InAs (F-43m) with F on 3.12% of the As sites (5.6×10²⁰ cm⁻³), periodic array of neutral dopants, at the undoped r2SCAN+rVV10 lattice, site symmetry mm2, no spin-orbit coupling by TASK on r2SCAN geometries (remark: not checked against measurements; other states lie between the host-like edges) => calculated energy gap between the highest occupied and lowest unoccupied bands of the doped cell on the k-point mesh 0.934 eV